DFT results

Y2Ir4CuGa3 in P-4m2 / r2SCAN / DOS at EF with SOC: 0.39 per eV per atom
Ga2RhY8 in C2/m / r2SCAN / ρλ figure of merit along the worst transport axis: 41.2 ×10⁻¹⁶ Ω m²
NiNbTaP in P21/m / r2SCAN / imaginary dielectric function ε2 (interband only) at 0.5 eV: 39 / imaginary dielectric function ε2 (interband only) at 0.75 eV: 32 / imaginary dielectric function ε2 (interband only) at 1 eV: 30 / imaginary dielectric function ε2 (interband only) at 1.25 eV: 29 / imaginary dielectric function ε2 (interband only) at 1.5 eV: 29 / imaginary dielectric function ε2 (interband only) at 2 eV: 23
ZrSnB2O6 in R-3 / r2SCAN shifted to the HSE06 gap / n∞: 2.01 / high-frequency relative permittivity: 4.04 / real refractive index (589 nm): 2.07 / long-wavelength Δn: 0.068 / Δn(589 nm): 0.071 / νd: 25